First-principles data

When the band of the wag of CH2 bonded to C and N (mixed with the umbrella of CH3 bonded to C; the lower in wavenumber of 2 such; one mode per cell) at the reacting site after the step O-H* + SiMe3(NEt2) → O-SiMe2(NEt2)* + CH4 on (101) surface of α-cristobalite SiO₂ with 4.9 Q³ silanols/nm² (1.6 nm² supercell) is calculated with r2SCAN+rVV10 (remark: the product may have lower forms), the share of the named motion in the band is 60 %.